Calculated properties

Sn2Ge3C (Cm); BEEF-vdW; density of states N(E) averaged over approximately EF ± 0.4 eV 0.073 states/eV per atom
Y3Zr2N4 (P-3m1), neutral N vacancy (site 1 of 2), 36-atom cell; HSE; density of states N(E) averaged over approximately EF ± 0.4 eV 0.339 states/eV per atom
Ba4Mg3Ag (P4/mmm); HSE; density of states N(E) averaged over approximately EF ± 0.2 eV 0.825 states/eV per atom
SnZnCrSe4 (Imma); HSE (remark: doubtful: the cells may be in different spin or electronic states, so their differences needn't come from the stated change); spin polarization ratio near the Fermi energy 21.11 %; largest single-site spin moment (m_max) 3.422 Bohr magnetons